Computed values

| crystal | space group | case | functional | remark | result |
|---|---|---|---|---|---|
| GaBN2 | Aem2 | - | r²SCAN+rVV10 | - | E_f -0.8 eV per atom |
| Co5CuAl4 | P4/mmm | at the lattice parameters of Ir5CuAl4 | DFT (LDA) | - | D(E) averaged from about 0.2 eV below to about 0.2 eV above E_F 0.858 states/eV per atom; degree of spin polarisation around E_F -46.19 %; max. atomic spin moment m_s 0.631 μ_B |
| La4Ni6Au2SiGe7 | I-42m | - | DFT-r2SCAN | - | D(E) averaged from about 0.4 eV below to about 0.4 eV above E_F 0.530 states/eV per atom; isotropic shear modulus μ (Hill approximation) 56.23 GPa; modulus of elasticity (Hill average) 145.7 GPa; second-order elastic constant C11 166.0 GPa; second-order elastic constant C12 90.44 GPa; second-order elastic constant C13 93.13 GPa |
| Pt2TaS6 | C2/m | - | r²SCAN+rVV10 | doubtful: the cells may differ in a second way, such as a distortion that only some of them made, so their differences needn't come from the stated change | cell parameter a 11.63 angstrom; unit cell dimension c 9.853 angstrom; ∠(a, c) of the conventional cell 116.1 deg |
| FeIr2Co | Pmmn | (001) biaxial strain, ε_∥ = +2%, ε_⊥ = 0 | DFT-r2SCAN | - | D(E) averaged from about 0.2 eV below to about 0.2 eV above E_F 1.128 states/eV per atom; degree of spin polarisation around E_F 10.93 %; max. atomic spin moment m_s 3.005 μ_B |
| RhNiSi3Ge | Pm | - | DFT-PBEsol | - | V/N 15 Å3/atom |
| MgNi2O3 | Cmmm | - | SCAN+rVV10 | - | net magnetization 0.2 μB per atom |
| HfPtTe4 | C2/m | - | r²SCAN+D3(BJ) | - | V/N 29 Å3/atom |
| C10H12Br2CuN4O2 | P-1 | 4 GPa | PBEsol+DMFT | - | largest long-lived d-shell local moment in the paramagnetic state 0.088 μ_B; maximum short-time (τ = 0) d-shell moment 0.410 μ_B; quasiparticle mass renormalisation 1.049 |
| Ti5Mn4Co | P4/mmm | - | DFT-r2SCAN | doubtful: it includes the strain energy of another functional's geometry | E_f -0.1 eV per atom |
| Rb3NbSe2Te2 | Fmm2 | - | TM | - | hole effective mass m_h* harmonically averaged over directions 0.995 m_e |
| TiSnPtS6 | P3m1 | (0001) biaxial strain, ε = -0.8% | r²SCAN+rVV10 | - | computed band gap 0.5 eV |
| Ag2CuAu9 | C2/m | - | DFT-r2SCAN | - | computed band gap 0.0 eV |
| VWMoMn | P42/mmc | - | OFR2 | - | V/N 14 Å3/atom |
| Mg2Ge5ZnO8 | P4mm | 1 GPa | rev-vdW-DF2 | - | computed band gap 0.2 eV |
| CsCl-type PuSb | - | - | DFT-HSE06 | - | computed band gap 0.0 eV |
| Lu3PdNi2 | P4/mmm | - | DFT-PBEsol | - | computed band gap 0.0 eV |
| NaLiB2C2 | P-6m2 | uniaxial [0001] strain of +3% | DFT-PBEsol | - | strain energy 4.472 meV per atom; σ (uniaxial, tension positive) 5.758 GPa |
| Zr4ZnC2Bi | P-6m2 | - | DFT-r2SCAN | - | reflectance (589 nm) 51.09 %; refractive index at 589 nm 2.361; optical constant k at λ = 589 nm 2.830; refractive index at 193 nm 1.903; optical constant k at λ = 193 nm 2.127 |
| Sb8Te3 | R-3m | - | r²SCAN+rVV10 | - | D(E) averaged from about 0.4 eV below to about 0.4 eV above E_F 0.182 states/eV per atom |
| Hf2MnCo3 | P63/mmc | - | DFT-PBEsol | not the ground state | E_f -0.4 eV per atom |
| In3Ga5Se5S3 | P3m1 | 0.5 GPa | HSE06+D3 | - | computed band gap 1.7 eV |
| HgCdSTe | R3m | - | DFT-r2SCAN | - | E_f -0.4 eV per atom |
| Fe8Co3Pt2Ni3 | Amm2 | (100) biaxial strain, ε = -0.8% | DFT-r2SCAN | - | net magnetization 1.9 μB per atom |
| scotlandite (PbSO3) | - | +2.4% shear deformation between [010] and [100] | HSE06@PBE | - | computed band gap 4.4 eV |
| CaAl2ZrO6 | R32 | - | PBE0-1/3 | - | computed band gap 6.9 eV |
| SbS2 | C2/m | relaxed from C2/m | r²SCAN+D3(BJ) | - | closest interatomic contact involving antimony 2.464 angstrom |
| VFe2Sn3 | Cmmm | - | PET-OMat-S (machine-learned potential) | - | incompressibility 76 GPa |
| LaOs4As12 | Im-3 | - | SCAN | - | D(E) averaged from about 0.4 eV below to about 0.4 eV above E_F 0.561 states/eV per atom |
| Cd5HgS5Te | P3m1 | 8 GPa | DFT-HSE06 | - | V/N 24 Å3/atom |
| Cs2Na2Mg4Sb3As | I4mm | - | DFT-r2SCAN | - | m_e* 0.19 m_e |
| C16H12N8Se2 | P-1 | - | r²SCAN+D3(BJ)-ATM | doubtful | hole effective mass m_h* harmonically averaged over directions 4.279 m_e |